formula & symmetry & case & theory & remark & result \\
\hline
rhombohedral GaInNAs & R3m & strained +3% in shear between [0001] and [1-100] & DFT-PBE & doubtful: the k-mesh, or the interpolation on it, may be too coarse & mean density of states in a window of roughly ±0.2 eV centred on EF 0.109 states/eV per atom \\
monoclinic ordered Hf0.5Ti0.5O2 & C2/m & - & DFT-PBE & - & average volume per atom 13.0 Å3/atom \\
orthorhombic TaMnBa3O7 & Aea2 & - & DFT (r2SCAN) & - & highest spin moment of any atom 3.780 Bohr magnetons \\
Hg4Se3Te & P3m1 & on the lattice of Cd4Se3Te & DFT-PBEsol & - & second-order elastic constant C44 10.57 GPa; Hill-averaged Poisson ratio 0.393; polycrystalline longitudinal sound velocity 2.925 km s⁻¹; transverse elastic wave velocity in the polycrystal 1.228 km s⁻¹; elastic Debye temperature θD 133.7 K \\